- hexagonal InTi2 (space group P63/mmc, #194): DFT-PBEsol lowest optical-branch frequency at the BZ center (negative for an imaginary mode) 46.87 1/cm
- monoclinic FeNb3Ta2 (space group Cm, #8): hybrid DFT (HSE06) average volume per atom 17.2 Å^3/atom